| Crystal | Space group | Method | Formation energy from the elements [eV atom⁻¹] |
|---|---|---|---|
| AlAu6Ta2 | Fmmm, orthorhombic | DFT (r2SCAN) | -0.1 |